DFT results

YV6Sn6 [P6/mmm]
functional: r²SCAN
incompressibility: 129 GPa

Mn3CoRu9 [P1]
functional: r²SCAN
incompressibility: 228 GPa

SrPd2Ga2 [P4/nmm]
functional: r²SCAN
incompressibility: 87 GPa

Cu2InO4 [C2/m]
functional: r²SCAN
incompressibility: 117 GPa

InGeTe2 [R-3m]
functional: r²SCAN
incompressibility: 49 GPa

Ac2TeSe [R-3m]
functional: r²SCAN+rVV10
incompressibility: 62 GPa

Fe5GaGe2 [I4/mmm]
functional: r²SCAN
incompressibility: 134 GPa

Cu2SnSeS2 [Cmc21]
functional: r²SCAN+rVV10
incompressibility: 73 GPa